Calculated properties

Calculations on a (10-10)-oriented surface of Ca3RhIn3Ge2 (space group P-62m) (19.0 Å film) with PBEsol yield a work function of 3.26 eV.